Calculated properties

At the PBE+D3 level, ordered Ba<sub>0.25</sub>Sr<sub>0.75</sub> (Fm-3m) shows a D(E) averaged from about 0.4 eV below to about 0.4 eV above E<sub>F</sub> of 1.344 states/eV per atom.
At the PET-OMAD-S (machine-learned potential) level, PtCuAl<sub>4</sub> intermetallic (I422) shows an average volume per atom of 15.2 Å3/atom.